Simulation summary

Within OFR2, La5YAu4Cd2 (space group No. 107) (remark: doubtful: it includes the strain energy of another functional's geometry) is found to have a ΔEf of -0.64 eV per atom.